* α-cristobalite SiO2(101) with 4.9 single silanols per nm², band of the O-H stretch of OH bonded to Ru and Si (one mode per cell) at the reacting site after the step O-H* + RuCp2 → O-Ru(C5H5)* + CpH, 1.6 nm² cell: rev-vdW-DF2 (remark: the product may have lower forms) mean bond length ⟨r⟩ of the stretching bonds 0.974 angstrom
* Si(100)-(2×1), with one H on each dimer atom, band of the symmetric C-H stretch of CH3 bonded to N (3 modes per cell) at the reacting site after the step Si-H* + Hf(NEtMe)4 → Si-Hf(NEtMe)3* + HNEtMe, 1.2 nm² cell: DFT (PBEsol) (remark: the product may have lower forms) mean bond length ⟨r⟩ of the stretching bonds 1.112 angstrom